Pb2Ge3C (Cm), on the lattice of Sn2Ge3C | PBEsol | average DOS within approximately ±0.2 eV of the Fermi level: 0.119 states/eV per atom
SrMgPdGe2 (I-4m2), +3% shear strain between [100] and [001] | PBEsol | average DOS within approximately ±0.2 eV of the Fermi level: 0.333 states/eV per atom | E(ε) − E(0): 2.859 meV atom⁻¹ | shear stress σ<sub>s</sub>: 1.498 GPa
V3Mo5 (P4/mmm), at 4 GPa | r2SCAN+rVV10 (remark: doubtful: the average over energy may be far from the value at the Fermi level itself, and can even change the other way) | average DOS within approximately ±0.2 eV of the Fermi level: 0.534 states/eV per atom
NiGe (P4/nmm) | LDA | average DOS within approximately ±0.2 eV of the Fermi level: 0.326 states/eV per atom | ⟨v<sub>F</sub>⟩: 5.907 10⁵ m/s
HfZn2Sb (I-4m2) | M06-SX | average DOS within approximately ±0.2 eV of the Fermi level: 0.236 states/eV per atom | ⟨v<sub>F</sub>⟩: 7.690 10⁵ m/s
Hf<sub>3</sub>TaC<sub>4</sub> (Pmmm, #47) | r2SCAN-L | average DOS within approximately ±0.2 eV of the Fermi level: 0.185 states/eV per atom
TlAlNAs (R3m) | rev-vdW-DF2 | average DOS within approximately ±0.2 eV of the Fermi level: 0.255 states/eV per atom
NiSi2 (P4/mmm) | WC | average DOS within approximately ±0.2 eV of the Fermi level: 0.372 states/eV per atom | ⟨v<sub>F</sub>⟩: 6.429 10⁵ m/s
PdNiSi<sub>2</sub> (Pmn2<sub>1</sub>, #31) | WC | average DOS within approximately ±0.2 eV of the Fermi level: 0.300 states/eV per atom
α-Pt<sub>2</sub>Si | HSEsol | average DOS within approximately ±0.2 eV of the Fermi level: 0.203 states/eV per atom | ⟨v<sub>F</sub>⟩: 12.64 10⁵ m/s
AlB<sub>4</sub>Sb<sub>5</sub> (R3m, #160) | PBEsol | average DOS within approximately ±0.2 eV of the Fermi level: 0.139 states/eV per atom
LaMo<sub>2</sub>Si<sub>2</sub>C (P4/mmm, #123) | LDA | average DOS within approximately ±0.2 eV of the Fermi level: 0.511 states/eV per atom
HfIr<sub>2</sub>Cu (I4/mmm, #139), lattice fixed to that of TaIr<sub>2</sub>Cu | r²SCAN | average DOS within approximately ±0.2 eV of the Fermi level: 0.663 states/eV per atom | ⟨v<sub>F</sub>⟩: 4.216 10⁵ m/s | directionally averaged bare plasma frequency: 5.188 eV | ħω_p,ab: 5.454 eV | ω<sub>p</sub> ∥ c: 4.610 eV | product of resistivity and electron mean free path, averaged over directions: 9.912 10⁻¹⁶ Ω m²
Mn<sub>2</sub>CoGe (F-43m, #216), uniaxially strained by +1.5% along [001] | PBEsol+SOC (remark: doubtful) | average DOS within approximately ±0.2 eV of the Fermi level: 1.091 states/eV per atom | largest local spin magnetic moment μ<sub>spin</sub>: 3.132 Bohr magnetons | magnitude of the largest atomic orbital magnetic moment: 0.054 Bohr magnetons
Sc<sub>3</sub>AgGa<sub>2</sub> (P4/mmm, #123) | PBEsol | average DOS within approximately ±0.2 eV of the Fermi level: 0.777 states/eV per atom | Hill shear modulus: 27.51 GPa | E<sub>VRH</sub>: 74.71 GPa | stiffness matrix element C11: 106.4 GPa | stiffness matrix element C12: 69.44 GPa | stiffness matrix element C13: 85.93 GPa
TiNb<sub>2</sub>MoN<sub>4</sub> (Pmm2, #25) | mBEEF | average DOS within approximately ±0.2 eV of the Fermi level: 0.186 states/eV per atom